Calculated properties

[r2SCAN ΔSCF] amorphous In-Ga-Zn oxide (In:Ga:Zn = 1:1:4), Zn atom (neighbours O at 1.95, 1.96 and 1.99 Å; H at 1.67 Å; nearest metal Zn at 2.79 Å; 1.67 Å from the defect) at interstitial H (charge -1; as H on metal; nearest metals Zn at 1.7 Å, Zn at 1.8 Å, Zn at 2.2 Å, Zn at 2.7 Å and Zn at 2.9 Å) (remark: not checked against measurements; a learned potential made the glass; usually not the lowest form at this charge; without the cell's charged background, about 0.2 eV higher per unit of positive charge): core-level Zn 2p binding-energy shift (relative to its element's mean in the defect-free film) = 0.14 eV
[HISS] wurtzite GaN (P63mc), B on Ga's site next to a vacancy of Ga, net spin 1 μB at charge -2 and 0 μB at charge -3 (remark: such values missed their lab check): relaxation energy (charge -2, from the geometry of charge -3) = 0.80 eV, Huang Rhys factor (charge -2, from the geometry of charge -3) = 16, effective phonon energy (charge -2, along the -2/-3 configuration coordinate) = 45 meV, relaxation energy (charge -3, from the geometry of charge -2) = 0.83 eV, Huang Rhys factor (charge -3, from the geometry of charge -2) = 16, effective phonon energy (charge -3, along the -2/-3 configuration coordinate) = 49 meV
[r2SCAN+rVV10] clean 2×1-reconstructed Si(001) surface, band of the Si-H stretch of SiH2 bonded to Ge and Si (one mode per cell) at the reacting site after the step Si2H6(g) → Si2H5* + H* (at the two atoms of one dimer (bare Si and bare Ge)), simulation cell of 2.4 nm² (remark: the product may have lower forms): harmonic wavenumber = 2180 cm-1, anharmonic wavenumber (Morse estimate) = 2101 cm-1, harmonic wavenumber with D in place of H = 1561 cm-1
[HSE06 (partly with r2SCAN force constants) + T-matrix and Boltzmann transport] c-BP, Sn_{P} defect, defects of charge -1, ignoring scattering from mobile carriers (remark: the same calculation in r2SCAN missed its lab check on dopants that give free carriers): lattice thermal conductivity at 300 K (1e17 defects/cm³) = 528 W/(m K), lattice thermal conductivity at 300 K (1e18 defects/cm³) = 483 W/(m K), lattice thermal conductivity at 300 K (1e19 defects/cm³) = 350 W/(m K), lattice thermal conductivity at 300 K (1e20 defects/cm³) = 161 W/(m K), lattice thermal conductivity at 300 K (1e21 defects/cm³) = 49.9 W/(m K)
[harmonic transition-state theory on optB88-vdW//rev-vdW-DF2] the reaction RhF2* + H* → RhF* + HF* on Si-terminated MnP-type RhSi(011) (axes b < a < c) (remark: the same calculation in rev-vdW-DF2 missed its lab check on barriers; a bond is so stretched that an adsorbate may be little more than its pieces; the saddle is only one stage's, and another may be higher; DFT didn't follow the whole path; a reactant or product has no intact minimum): log10 of the backward rate constant in s⁻¹ (300 °C, per site at unit coverages) = 9.5
[PBE0-D3(BJ) on r2SCAN+rVV10 geometries] low-density amorphous SiO2 network, one N2 molecule (remark: not checked against measurements; the glass is a bond-switching model; in some cells one of the path's saddles is unconfirmed, so the barrier may be too low, or the top is approximate, as no saddle converged, or what the saddle joins is unconfirmed, or the barrier is only a lower bound for its path): barrier to permeation (highest point of the easiest path through the glass, relative to the free gas, median over 5 cells) = -0.04 eV, barrier to diffusion (highest point of the easiest path through the glass, relative to the lowest site, median over 5 cells) = 0.23 eV
[HSE06] C (Fd-3m), As on C's site next to B on C's site, in its lowest form at each charge: lowest principal value of the elastic dipole (positive if it expands the crystal) (charge 0) = 35.6 eV, middle principal value of the elastic dipole (positive if it expands the crystal) (charge 0) = 36.2 eV, highest principal value of the elastic dipole (positive if it expands the crystal) (charge 0) = 36.2 eV
[HISS + one-dimensional multiphonon theory with HSE06 coupling] monoclinic HfO2, C_{O} defect, O site with Hf coordination number 3 and average bond distance 2.08 Å, supercell moment 0 μB for charge +4, 1 μB for charge +3, metastable atomic arrangement for charge +4 (remark: it has rearranged away from the named sites; from an extrapolated curve; other routes probably dominate; such values missed their lab check badly, and real capture can be far faster): direct multiphonon capture cross-section at 300 K (electron capture at charge +4) = 1.6e-22 cm²
[RPBE//rev-vdW-DF2] *Ru(C2H5)Cl(CO)3 → *Ru(C2H4)Cl(CO)3 + *H over Ru(0001) (remark: this method puts whole depositions too far uphill; a ligand is bound by another atom than usual): reaction energy (each species adsorbed separately) = -0.32 eV
[PBEsol] Ti substituting for Ru at the Σ3 (111)[1-10] symmetric tilt grain boundary in CsCl-type RuAl, number of solute atoms per unit GB area = 1.62 nm⁻² (remark: not checked against measurements): segregation energy from the same sort of site in bulk RuAl (negative if bound) (most stable site) = -0.74 eV
[r2SCAN+rVV10//rev-vdW-DF2] *CH3C(C)NH2 → *CH3C(C)NH + *H over Rh(111) (remark: the same calculation in rev-vdW-DF2 missed its lab check; the slab's lower magnetic state isn't used): activation barrier from the adsorbed reactant = 1.11 eV
[LDA] wurtzite Al0.75Sc0.25N doped with O (12.5% of anion sites), charge-compensated by cation vacancies (4.17% of cation sites), zero stress, single Al34Sc12N42O6 SQS, monodomain state (remark: not checked against measurements): piezoelectric constant e33 = 2.22 C/m², piezoelectric constant e31 = -0.64 C/m², piezoelectric constant e15 = -0.26 C/m², piezoelectric constant e31,f of a clamped film = -1.87 C/m²
[scalar-relativistic r2SCAN] an isolated pair of neutral S and Cs atoms, lowest electronic state found, head-on collision, by centre-of-mass energy (remark: not checked against measurements): distance of closest approach (at 1000 eV) = 0.585 Å, distance of closest approach (at 3000 eV) = 0.3935 Å
[optB88-vdW//rev-vdW-DF2] CH3C(CH2)CH3 ligand transfer from adsorbed Ti(CH3C(CH2)CH3)I3 to the Al-terminated γ-TiAl(110) surface to leave adsorbed TiI3 (remark: this method puts whole depositions too far uphill): reaction energy (each species adsorbed separately) = -0.27 eV
[HSE06 ΔSCF on r2SCAN geometries] amorphous In-Ga-Zn oxide (In:Ga:Zn = 2:1:1), Zn atom (neighbours O at 1.87, 1.93, 2.07 and 2.10 Å; nearest metal In at 3.02 Å), defect-free, quenched sample 5 (remark: not checked against measurements; a learned potential made the glass): core-level Zn 2p binding-energy shift (relative to its element's mean in the defect-free film) = 0.05 eV
[PBEsol] polar orthorhombic ZrO2 (space group 29) with cation-site Ba at 9.38% and compensating O vacancies on 4.69% of the O sublattice, σ = 0, Zr29Ba3O61 SQS (one configuration), monodomain, direction 1 = longest axis, direction 3 = +P defined from the fluorite structure (remark: not checked against measurements; the polar phase is strongly distorted): elastic constant C44 = 67 GPa, elastic constant C55 = 46 GPa, elastic constant C66 = 55 GPa